First-principles data

Q: What does one-shot HSE06 on r²SCAN+rVV10 orbitals and geometries give for the 12-cation-layer free-standing (110) slab of NaCl-type AlN (Fm-3m) (pristine surface) (remark: not checked against measurements)?
A: The γ_surf (mean of both faces) is 3.5 J m-2, the formation energy E_f with respect to bulk wurtzite (P63mc) is 735.8 meV per cation and the energy of the crystal that it was cut from relative to the bulk wurtzite (P63mc) phase is 314.4 meV per cation.

Q: What does r²SCAN+rVV10 give for an unsupported 6-cation-layer (010) slab cleaved from ferroelectric o-Hf0.5Zr0.5O2 (Pca21) (polar c axis, alternating Hf and Zr planes, 2×1 supercell, clean surfaces) (remark: not checked against measurements)?
A: The γ_surf (mean of both faces) is 2.0 J m-2, the energy with respect to the bulk monoclinic (P21/c) phase is 601.1 meV per cation, the parent-crystal ΔE vs. bulk monoclinic (P21/c) is 38.7 meV per cation and the abs(E_vac(top face) − E_vac(bottom face)) is 0.00 eV.

Q: What does HSE06 on r²SCAN+rVV10 geometries give for a vacuum-separated HfO2 (110) slab containing 7 cation layers and constructed from the monoclinic structure (space group P21/c) (pristine surface) (remark: not checked against measurements)?
A: The γ_surf (mean of both faces) is 1.7 J m-2, the energy with respect to the bulk monoclinic (P21/c) phase is 573.7 meV per cation and the abs(E_vac(top face) − E_vac(bottom face)) is 0.06 eV.

Task: estimate the r²SCAN+rVV10 result for an isolated slab with 6 metal-atom layers built from bulk P42/nmc ZrO2 in the (110) orientation (hkl in the 3.6 × 3.6 × 5.2 Å cell setting, 1 NH3/26 Å² adsorbed on each face) (remark: not checked against measurements; it may have no barrier to the lower form; only metastable).
Answer: γ_surf (mean of both faces, relative to the crystal and free NH3 at 0 K) 1.4 J m-2, energy measured from the monoclinic (P21/c) bulk and a reservoir of free NH3 at 0 K 445.3 meV per cation, ΔE per adsorbed NH3 with respect to the clean film (negative when adsorption is favored) -1.222 eV and ΔE above the lowest-energy configuration found for the same film 115 meV per cation

Task: estimate the LDA on r²SCAN+rVV10 geometries result for a free-standing (001) nanosheet of β-Ga2O3 (C2/m) containing 4 layers of cations (Miller indices referred to a 12.2 × 3.0 × 5.8 Å cell, clean surface) (remark: not checked against measurements; it may have no barrier to the lower form; only metastable).
Answer: γ_surf (mean of both faces) 1.9 J m-2, energy relative to the bulk β (C2/m) phase 558.8 meV per cation and abs(E_vac(top face) − E_vac(bottom face)) 1.28 eV

Task: estimate the r²SCAN+rVV10 on rescaled PBEsol geometries result for the (113) face of NiSi2 (CaF₂ structure, non-reconstructed, cut off-axis from (111), complete Si–Ni–Si sandwich atop each terrace, step-edge termination with the third lowest PBEsol energy midway between the Si-rich and Ni-rich limits, fewest neighbors on Ni (4), 1 fewer Si per edge repeat than bulk and terraces account for) (remark: not checked against measurements).
Answer: γ_surf (chemical potentials midway between the pure elements' limits) 1.9 J m-2

Task: estimate the optB88-vdW//rev-vdW-DF2 result for the (100) face of RhSi (space group Pnma) (outer planes as cut: Si/Rh2/Si/Si at depths of 0.0/1.0/2.1/2.8 Å, axes: 5.6 × 3.1 × 6.4 Å) (remark: not checked against measurements).
Answer: γ_surf 2.5 J m-2

Q: What does r²SCAN+rVV10 give for an unsupported (100) thin film of brookite-phase TiO2 with 6 cation layers (hkl in the 9.2 × 5.4 × 5.1 Å cell setting, 1 HF/28 Å² adsorbed on each face) (remark: not checked against measurements)?
A: The γ_surf (mean of both faces, relative to the crystal and free HF at 0 K) is 0.3 J m-2 and the ΔE per adsorbed HF with respect to the clean film (negative when adsorption is favored) is -1.783 eV.